Relaxed structures from a DFT study of the gas-phase ligand exchange ScCp2Cl + AlCl3 → ScCpCl2 + AlCpCl2

They can include metastable forms and fragments. Learned potentials proposed many of the starting structures.

A free molecule (5 C, 2 Cl, 5 H and 1 Sc atoms, singlet), relaxed in ωB97X-D3(BJ):
13
pbc="F F F"
Sc 0.221 -1.322 0.444
C -0.436 0.962 0.904
H -0.732 1.223 1.92
C 0.884 0.993 0.379
H 1.78 1.313 0.916
C 0.836 0.547 -0.968
H 1.688 0.433 -1.638
C -0.507 0.214 -1.266
H -0.869 -0.182 -2.217
C -1.294 0.474 -0.109
H -2.368 0.307 -0.009
Cl 1.585 -2.794 -0.689
Cl -0.79 -2.169 2.333

The reactants' complex (1 Al, 10 C, 4 Cl, 10 H and 1 Sc atoms, singlet), relaxed in ωB97X-D3(BJ):
26
pbc="F F F"
Sc -0.012 0.079 0.009
C -0.583 -2.1 0.913
H -1.49 -2.209 1.509
C 0.706 -1.78 1.405
H 0.964 -1.592 2.446
C 1.594 -1.717 0.304
H 2.658 -1.478 0.349
C 0.859 -2.046 -0.868
H 1.25 -2.089 -1.884
C -0.48 -2.282 -0.493
H -1.292 -2.536 -1.173
C 1.036 1.309 1.826
H 1.921 0.898 2.313
C 1.029 2.178 0.71
H 1.906 2.535 0.169
C -0.319 2.474 0.39
H -0.66 3.089 -0.444
C -1.146 1.801 1.322
H -2.236 1.817 1.335
C -0.314 1.076 2.206
H -0.649 0.453 3.036
Cl -2.208 0.295 -1.387
Al -0.986 0.414 -3.214
Cl -1.603 2.04 -4.376
Cl 0.962 0.853 -2.287
Cl -0.908 -1.481 -4.116

An intermediate (1 Al, 10 C, 4 Cl, 10 H and 1 Sc atoms, singlet), relaxed in ωB97X-D3(BJ):
26
pbc="F F F"
Sc -0.867 0.635 -0.472
C 1.331 -2.226 -0.089
H 2.231 -2.757 0.257
C 0.471 -2.76 -1.14
H 0.824 -3.323 -2.005
C -0.825 -2.369 -0.892
H -1.695 -2.55 -1.524
C -0.842 -1.638 0.359
H -1.747 -1.303 0.885
C 0.455 -1.568 0.86
H 0.769 -1.147 1.815
C -1.985 2.26 0.909
H -3.075 2.282 0.887
C -1.179 1.48 1.775
H -1.541 0.821 2.566
C 0.182 1.716 1.441
H 1.057 1.273 1.915
C 0.215 2.634 0.367
H 1.116 2.996 -0.129
C -1.124 2.964 0.03
H -1.442 3.626 -0.777
Cl -2.767 0.455 -1.77
Al 2.414 -0.782 -1.038
Cl 3.388 0.437 0.392
Cl 0.982 0.522 -2.141
Cl 3.655 -1.676 -2.481
